Calculated properties

1. gaseous SiMe2(tBu), name: (tert-butyl)dimethylsilicon: G0W0@ωB97X-D3(BJ)//ωB97X-D3(BJ) (remark: not checked against measurements) binding energy of occupied level 1, counted from the highest, with levels of like energy grouped 7.4 eV, binding energy of occupied level 2, counted from the highest, with levels of like energy grouped 9.8 eV, binding energy of occupied level 3, counted from the highest, with levels of like energy grouped 10.0 eV, binding energy of occupied level 4, counted from the highest, with levels of like energy grouped 10.9 eV, binding energy of occupied level 5, counted from the highest, with levels of like energy grouped 11.8 eV, binding energy of occupied level 6, counted from the highest, with levels of like energy grouped 13.1 eV
2. HCOOH adsorbed on hydroxylated monoclinic HfO2(001), with 7.6 bridging OH per nm², coverage 0.95 per nm², reacted: split into CHO2 (on Hf) and H (on O), 1 O-H bond opened: r2SCAN+rVV10 (remark: not checked against measurements; other products may be lower) reactive adsorption energy from the gas (negative if exothermic) -1.67 eV
3. adsorbate-free Ge(100) with buckled Ge-Ge dimers in a p(2×2) arrangement, surface Ge atom (bonded to 3 Ge, and to Cl of the adsorbate; 0.6 Å below the adsorbate-free surface's top heavy atom) beside intact adsorbed AlCl3, adsorbate coverage of 0.78 per nm²: HSE06 ΔSCF on r2SCAN+rVV10 geometries (remark: its lab check passed, but had no case like this; a 3p hole stands in for the 3d one) Ge 3d5/2 binding energy (referenced to the vacuum level of the adsorbate-free surface, calibrated to one measured line) 34.28 eV, XPS chemical shift of Ge 3d5/2 from the substrate component 0.46 eV
4. monoclinic InGaZnO4 (P2/m, No. 10), V_Zn–Sn_Ga center, ordered-cation model, N↑ − N↓ equivalent to 1 μB at q = +2 and 0 μB at q = +1: DFT-HSE06 (remark: one charge is never the lowest (negative U); such values missed their lab check) E_rel (q = +2, from the q = +1 geometry) 1.30 eV, Huang–Rhys factor in charge state +2, starting from the geometry of charge state +1 36, effective vibrational energy ħΩ of the charge +2 state along the +2/+1 configuration coordinate 32 meV, E_rel (q = +1, from the q = +2 geometry) 1.57 eV, Huang–Rhys factor in charge state +1, starting from the geometry of charge state +2 42, effective vibrational energy ħΩ of the charge +1 state along the +2/+1 configuration coordinate 34 meV